Computed values

Compound; Functional; Smallest bond length between Al of the adsorbate and Ru of the surface [angstrom]; Shortest aluminum-aluminum bond from adsorbate to surface [angstrom]; Smallest bond length between F of the adsorbate and Al of the surface [angstrom]; max. Al-F bond length (adsorbate) [angstrom]
AlF₂/RuAl(110) with mixed Al/Ru termination; rev-vdW-DF2; 2.54; 2.71; 1.99; 1.81